According to r2SCAN, Hf diffusion along the Σ5 (210)[001] symmetric tilt grain boundary in fcc Ir (remark: this method missed its lab check) has a segregation energy from its most stable site in bulk Ir (negative if bound) of -0.79 eV.
According to r2SCAN, Ti diffusion along the coincident-site Ir(111)/SiO2(0001) heterointerface (O-terminated α-quartz SiO2) (13:4 lattice match, 13.9° rotation, strains of -0.4% and -0.4% in SiO2) (remark: this method missed its lab check; an idealized interface) has a segregation energy from its most stable site in bulk Ir (negative if bound) of -2.92 eV.